compound & case & theory & remark & harmonic wavenumber (intensity-weighted mean) [cm-1] \\
\hline
hydroxylated α-cristobalite SiO$_{2}$(101) (single silanols, 4.9 OH/nm²) & band of the skeletal bend at N bonded to two C, Hf and N (mixed with the skeletal bend at Hf bonded to two Cl, two N and two O; 2 modes per cell) at the reacting site after the step O-HfCl3* + Me2NNH2 → O-HfCl2(NHNMe2)* + HCl (earlier: HfCl4 binds at O-H and loses Cl as HCl), 1.6 nm² supercell & PBEsol & such values missed their lab check in r2SCAN+rVV10; the product may have lower forms & 464 \\